DFT results

BO2N in Pmm2 was studied in GW (G₀W₀@PBE), where its calculated band gap E_g equals 3.18 eV.